Simulation summary

When RbNa₂Bi in Fm-3m is calculated with LDA, the computed band gap is 0.00 eV.

We ran rVV10 on a 2D sheet of ordered Hf₀.₇₅Ti₀.₂₅Se₂ in P2/m (1-layer slab) and found that its ionization potential is 5.54 eV.